r2SCAN meta-GGA run on Hf₂ZrC₃ [Pnma, no. 62] finished: worst-axis ρ_0λ = 32.1 ×10⁻¹⁶ Ω m²
r2SCAN+rVV10 run on Ba3PAt2 [C2/m] finished: worst-axis ρ_0λ = 50.2 ×10⁻¹⁶ Ω m²